Computed values

Compound, Space group, Method, Result
HfZrTiS6 (hafnium zirconium titanium sulfide), "P312, trigonal", r2SCAN+D3(BJ), average volume per atom 21.4 Å^3/atom
AlInAg2S2Se2, "P1, triclinic", HISS, average electron effective mass 0.19 m_e